Simulation summary

Crystal & Symmetry & Case & Theory & Result \\
\hline
orthorhombic tantalum tungsten niobium carbide (TaWNb$_2$C$_4$) & Pmm2 & fixed TaWMo$_2$C$_4$ cell & r2SCAN meta-GGA & average nearest-neighbour interatomic distance 2.185 angstrom; avg. NN distance at the Nb site (6 neighbors) 2.231 angstrom \\
monoclinic RbTlPdF$_3$Br & Pm & under biaxial strain of +2% in the (001) plane & r2SCAN meta-GGA & a-axis lattice constant 6.528 angstrom; lattice constant b 3.931 angstrom; lattice parameter c 6.436 angstrom; crystal density 5.515 g/cm³; average nearest-neighbour interatomic distance 2.290 angstrom; shortest bond length from Rb to its first coordination sphere 2.819 angstrom \\
rhombohedral CaLaPTe & R3m & fixed CaLaAsTe cell & r2SCAN meta-GGA & calculated minimum direct band gap 1.819 eV \\
monoclinic RbAuICl & Cm & fixed KAuICl cell & HSE06 hybrid DFT & calculated energy gap 4.29 eV \\